| Formula | Space group | Method | Result |
|---|---|---|---|
| TaAu3Se4 | P-43m | DFT (r2SCAN) | elastic constant C44 13.25 GPa; Voigt-Reuss-Hill Poisson ratio ν_VRH 0.286; vL (polycrystal) 2.610 km s⁻¹; aggregate shear-wave velocity VS 1.429 km s⁻¹; elastic Debye temperature θD 156.0 K |
| Mo3NbTa2C3 | P3m1 | PET-OMat-S (machine-learned potential) | elastic constant C44 89.17 GPa; Voigt-Reuss-Hill Poisson ratio ν_VRH 0.300; vL (polycrystal) 6.034 km s⁻¹; aggregate shear-wave velocity VS 3.224 km s⁻¹; elastic Debye temperature θD 452.3 K |
| MgSbO3 | R-3 | SevenNet-0 (machine-learned potential) | elastic constant C44 58.38 GPa; Voigt-Reuss-Hill Poisson ratio ν_VRH 0.302; vL (polycrystal) 6.527 km s⁻¹; aggregate shear-wave velocity VS 3.478 km s⁻¹; elastic Debye temperature θD 496.1 K |
| ordered In0.5Al1.5BAs3 | P3m1 | PET-OMat-S (machine-learned potential) | elastic constant C44 34.43 GPa; Voigt-Reuss-Hill Poisson ratio ν_VRH 0.274; empirically estimated Vickers hardness 5.791 GPa; vL (polycrystal) 5.314 km s⁻¹; aggregate shear-wave velocity VS 2.964 km s⁻¹; elastic Debye temperature θD 355.3 K |
| CdPb4Te5 | I4/mmm | GFN1-xTB (tight binding) | elastic constant C44 10.83 GPa; Voigt-Reuss-Hill Poisson ratio ν_VRH 0.320; vL (polycrystal) 3.766 km s⁻¹; aggregate shear-wave velocity VS 1.939 km s⁻¹; elastic Debye temperature θD 208.0 K |
| SrPt3Ag2 | P6/mmm | SevenNet-0 (machine-learned potential) | elastic constant C44 33.19 GPa; Voigt-Reuss-Hill Poisson ratio ν_VRH 0.343; vL (polycrystal) 3.884 km s⁻¹; aggregate shear-wave velocity VS 1.897 km s⁻¹; elastic Debye temperature θD 234.5 K |
| InBiTe2 | R3m | DFT-PBEsol | elastic constant C44 20.86 GPa; Voigt-Reuss-Hill Poisson ratio ν_VRH 0.290; vL (polycrystal) 2.663 km s⁻¹; aggregate shear-wave velocity VS 1.448 km s⁻¹; elastic Debye temperature θD 149.7 K |
| MgAs2 | I4122 | PET-MAD-S 1.6 (machine-learned potential) | elastic constant C44 22.21 GPa; Voigt-Reuss-Hill Poisson ratio ν_VRH 0.285 |
| ordered Mg0.25Cd0.25Hg0.5Se | I-42m | PET-OMAD-S+D3(BJ) (machine-learned potential) | elastic constant C44 19.85 GPa; Voigt-Reuss-Hill Poisson ratio ν_VRH 0.389; vL (polycrystal) 3.287 km s⁻¹; aggregate shear-wave velocity VS 1.402 km s⁻¹; elastic Debye temperature θD 157.2 K |
| Bi4Ga4CdSe | R3m | PET-OMat-S+D3(BJ) (machine-learned potential) | elastic constant C44 15.78 GPa; Voigt-Reuss-Hill Poisson ratio ν_VRH 0.303; vL (polycrystal) 3.089 km s⁻¹; aggregate shear-wave velocity VS 1.641 km s⁻¹; elastic Debye temperature θD 172.5 K |
| Mg2Pb5S5Se2 | R3m | MACE-MPA-0 (machine-learned potential) | elastic constant C44 36.34 GPa; Voigt-Reuss-Hill Poisson ratio ν_VRH 0.292; vL (polycrystal) 3.625 km s⁻¹; aggregate shear-wave velocity VS 1.965 km s⁻¹; elastic Debye temperature θD 222.2 K |
| Bi2YNaO6 | R3 | SevenNet-0 (machine-learned potential) | elastic constant C44 35.74 GPa; Voigt-Reuss-Hill Poisson ratio ν_VRH 0.310; vL (polycrystal) 4.381 km s⁻¹; aggregate shear-wave velocity VS 2.301 km s⁻¹; elastic Debye temperature θD 307.4 K |